MgV2S4 (space group Pnnm) by hybrid DFT (HSE06) → cell volume per atom 16.1 Å^3/atom
Mo<sub>4</sub>Ti<sub>3</sub> (space group I4/mmm), +0.8% biaxial strain in the (001) plane by EAM (force field) → cell volume per atom 16.4 Å^3/atom
TiAgGa (space group P63/mmc) by MACE-MPA-0 (machine-learned potential) → cell volume per atom 16.4 Å^3/atom
Co<sub>9</sub>Zr<sub>2</sub>Hf (space group R-3m), -1% biaxial strain in the (0001) plane by DFT (PBEsol) → cell volume per atom 12.3 Å^3/atom
Mg5Zr4 (space group I4/mmm), +1% biaxial strain in the (110) plane by EAM (force field) → cell volume per atom 22.1 Å^3/atom
ReTa<sub>3</sub>S<sub>6</sub>Se<sub>2</sub> (space group Imm2), -1.5% biaxial strain in the (010) plane by r2SCAN+D3(BJ) → cell volume per atom 19.1 Å^3/atom
AlSH (space group P-6m2) by TM → cell volume per atom 10.8 Å^3/atom
CaSrNI (space group P6<sub>3</sub>mc) by PET-OMat-S (machine-learned potential) → cell volume per atom 25.3 Å^3/atom
Ga2In5As2Sb5 (space group R3m), at 0.5 GPa by MACE-MPA-0 (machine-learned potential) → cell volume per atom 32.1 Å^3/atom
Pd<sub>4</sub>Y<sub>3</sub>As<sub>4</sub> (space group Immm) by PET-OMat-S (machine-learned potential) → cell volume per atom 19.8 Å^3/atom
As<sub>2</sub>TeO<sub>6</sub> (space group Aea2) by DFT (PBEsol) → cell volume per atom 13.3 Å^3/atom
Al<sub>2</sub>NiAu (space group P3m1) by PET-OMat-S (machine-learned potential) → cell volume per atom 15.1 Å^3/atom